- Ir3 Si4 Ti1 Y2 in P-4m2: DFT-r2SCAN bulk modulus B_0 168 GPa
- Au1 Ca1 Ga1 In1 in C2/m: DFT-r2SCAN bulk modulus B_0 68 GPa
- half-Heusler FeTiTe: DFT-r2SCAN bulk modulus B_0 157 GPa
- Ti3V3Ir2 in R32: DFT-r2SCAN bulk modulus B_0 195 GPa